[GGA-PBEsol] CrCoGe [P63/mmc], Al substituting for Ge, 1 in 12: substitution energy E_sub = 0.16 eV
[LC-ωPBE] trigonal Rb₂LiTiCl₆ [P3̄m1], neutral Rb self-interstitial, 30-atom cell: calculated energy gap between occupied and unoccupied states = 1.134 eV, M_tot per cell = 4 μB, maximum spin magnetic moment on a single atom = 1.233 μB
[r²SCAN+D3(BJ)+SOC] tetragonal Nb₇Ru [I4/mmm], neutral Nb vacancy (site 3 of 3), 32-atom cell: density of states N(E) averaged over approximately E_F ± 0.4 eV = 0.929 states/eV per atom
[r²SCAN] Pd2NiSb6 [P-31m], (11-20) surface, 13.2 Å film: calculated band gap = 0.00 eV
[r²SCAN] TaFeGe [P63mc]: density of states N(E) averaged over approximately E_F ± 0.4 eV = 0.427 states/eV per atom, spin polarisation near the Fermi level = -35.18 %, maximum spin magnetic moment on a single atom = 1.845 μB
[BEEF-vdW] tetragonal VPt₄(110) [I4/m], 13.0 Å film (remark: doubtful: it includes the strain energy of another functional's geometry): surface formation energy = 2.06 J/m2
[PBEsol+D3(BJ)] Sn5Ge5Si2 [P3m1], C substituting for Ge (site 1 of 5), 1 in 15: calculated energy gap between occupied and unoccupied states = 0.000 eV
[r²SCAN] tetragonal ZrTiPt₂Pd₄ [P4/mmm] (remark: doubtful: the average over energy may be far from the value at the Fermi level itself, and can even change the other way): density of states N(E) averaged over approximately E_F ± 0.4 eV = 0.500 states/eV per atom
[PBEsol+D3(BJ)] orthorhombic BiPO₄ (bismuth orthophosphate) [Cmcm], (100) face, 10.5 Å film: ionization potential (IP) = 7.32 eV
[GGA-PBEsol] Cu4MnTe4 [I-42m]: bulk modulus = 62 GPa
[r²SCAN] InVO4, (001) film, about 7 Å thick, with Se for the outermost O: net spin moment = 0.11 μB/atom
[HSE] RhCu3 [I4/mmm], (100) surface, 3.7 Å film: electron work function = 4.58 eV